## gaseous Ag3(C5ClF6N2)3 (C5ClF6N2 has SMILES FC(F)(F)c1n[n-]c(C(F)(F)F)c1Cl), from the crystal with space group Pbca, 8 formula units per primitive cell, an ordered model of a disordered crystal
rev-vdW-DF2 results
total dipole moment μ<sub>tot</sub>: 0.13 D
average Ag–N bond length: 2.078 angstrom

## gaseous Mo2Cl10, from the crystal with space group P21/c, 4 formula units per primitive cell
rev-vdW-DF2 results
total dipole moment μ<sub>tot</sub>: 0.00 D
lowest harmonic frequency ω<sub>min</sub>: 39 cm⁻¹
average Mo–Cl bond length: 2.356 angstrom

## gaseous ScH2Cl
ωB97X-D3(BJ) results
μ<sub>tot</sub>: 0.85 D

## gaseous WH(OOH)Cp2
ωB97X-D3(BJ) results
μ<sub>tot</sub>: 1.90 D

## gaseous Al(PH2)F2
ωB97X-D3(BJ) results
μ<sub>tot</sub>: 1.62 D

## gaseous RuH(CH3O)Cl2(CO)2
ωB97X-D3(BJ) results
μ<sub>tot</sub>: 3.88 D

## gaseous MoO2(acac)(CH3), acac: acetylacetonate
ωB97X-D3(BJ) results
μ<sub>tot</sub>: 6.67 D

## gaseous MoO(OSi(OSiH3)3)(NH2)Br2
ωB97X-D3(BJ) results
μ<sub>tot</sub>: 3.73 D

## gaseous Ce(C13H32N3Si2)2(C6H16NSi) (C13H32N3Si2 has SMILES CC(C)N=C([N-]C(C)C)N([Si](C)(C)C)[Si](C)(C)C, C6H16NSi has SMILES CC(C)[N-][Si](C)(C)C), from the crystal with space group P21/c, 4 formula units per primitive cell
rev-vdW-DF2 results
total dipole moment μ<sub>tot</sub>: 2.25 D
average Ce–N bond length: 2.494 angstrom

## gaseous Ti(NMe2)3(SMe), name: tris(dimethylamido)(methanethiolato)titanium
ωB97M-V without VV10//ωB97X-D3(BJ) results
μ<sub>tot</sub>: 2.54 D

## gaseous B3N9Cl6 (SMILES N#[N+]N1[B-](Cl)(Cl)N([N+]#N)[B-](Cl)(Cl)N([N+]#N)[B-]1(Cl)Cl), from the crystal with space group P21/c, 4 formula units per primitive cell
rev-vdW-DF2 results
total dipole moment μ<sub>tot</sub>: 0.74 D
lowest harmonic frequency ω<sub>min</sub>: 5 cm⁻¹
average B–Cl bond length: 1.817 angstrom
average B–N bond length: 1.599 angstrom

## gaseous Hf(N(CH3)2)2(HCOO)Cp
ωB97X-D3(BJ) results
μ<sub>tot</sub>: 0.63 D

## gaseous ScHCpCl
ωB97X-D3(BJ) results
μ<sub>tot</sub>: 3.26 D

## gaseous RuH(PhEt)(CH3), PhEt: ethylbenzene
ωB97X-D3(BJ) results
μ<sub>tot</sub>: 3.03 D

## gaseous Co(Me-amd)2, Me-amd: N,N'-dimethylacetamidinate
ωB97X-D3(BJ) results
μ<sub>tot</sub>: 0.03 D

## gaseous Hf(N(CH3)2)2(SiH3)Cp
ωB97X-D3(BJ) results
μ<sub>tot</sub>: 3.80 D

## gaseous Y((CH3)3CNH)Cl2
ωB97X-D3(BJ) results
μ<sub>tot</sub>: 4.68 D

## gaseous Ta(CH3)3I2
ωB97X-D3(BJ) results
μ<sub>tot</sub>: 0.12 D

## gaseous In2(C2H6NO)2(Et)4 (C2H6NO has SMILES NCC[O-]), from the crystal with space group P21/c, 2 formula units per primitive cell, hypothetical packing copied from the Al analogue
rev-vdW-DF2 results
total dipole moment μ<sub>tot</sub>: 0.40 D
lowest harmonic frequency ω<sub>min</sub>: 20 cm⁻¹
average In–O bond length: 2.236 angstrom
average In–C bond length: 2.190 angstrom
average In–N bond length: 2.607 angstrom

## gaseous Ti(CH3CH(CH3)O)3(CH3)
ωB97X-D3(BJ) results
μ<sub>tot</sub>: 2.63 D

## gaseous Nb((CH3)3CN)(N(CH3)2)2(NH2NH)
ωB97X-D3(BJ) results
μ<sub>tot</sub>: 2.73 D

## gaseous MoO(OC6H5)(acac)2(OH), acac: acetylacetonate
ωB97X-V results
μ<sub>tot</sub>: 5.32 D

## gaseous Pt(CH3)(cod)Br, cod: 1,5-cyclooctadiene
ωB97X-D3(BJ) results
μ<sub>tot</sub>: 6.79 D

## gaseous triplet RhH(CH3)Cl3
ωB97X-D3(BJ) results
remark: a species has a lower, rearranged form; a species is a high-lying triplet, not what would really form
μ<sub>tot</sub>: 2.41 D

## gaseous VO((CH3)3CNH)Cl2
ωB97X-D3(BJ) results
μ<sub>tot</sub>: 4.92 D

## gaseous Hf(MeCp)(CH3)2(NH2)
ωB97X-D3(BJ) results
μ<sub>tot</sub>: 1.38 D

## gaseous SiH(N(CH3)2)(NH2)2
ωB97X-D3(BJ) results
μ<sub>tot</sub>: 0.78 D

## gaseous ZnC19H37N3, the monomer of Zn2(C17H32N3)2(Et)2 (C17H32N3 has SMILES CCN(CC)C(=NC1CCCCC1)[N-]C1CCCCC1), from the crystal with space group P-1
rev-vdW-DF2 results
total dipole moment μ<sub>tot</sub>: 3.46 D
lowest harmonic frequency ω<sub>min</sub>: 11 cm⁻¹

## gaseous Rh(C2H5)Cl3I
ωB97X-D3(BJ) results
remark: a species has a lower, rearranged form
μ<sub>tot</sub>: 3.78 D

## gaseous Ga(C2H5)(CH3O)2
ωB97X-D3(BJ) results
μ<sub>tot</sub>: 1.97 D

## gaseous Fe(C2Me2)(CO)4, name: (2-butyne)tetracarbonyliron
ωB97M-V without VV10//ωB97X-D3(BJ) results
μ<sub>tot</sub>: 2.23 D

## gaseous Ir(CH3O)3F3
ωB97X-D3(BJ) results
μ<sub>tot</sub>: 3.41 D